Simulation summary

Co₄PdPt₂Ru (P2/m) was studied in PBEsol, where its average nearest-neighbor distance at the 12-coordinate Ru site equals 2.605 Å.
Within PBEsol, Co2Ag3Ru (P2/m) is found to have an average nearest-neighbor distance at the 12-coordinate Ru site of 2.680 Å.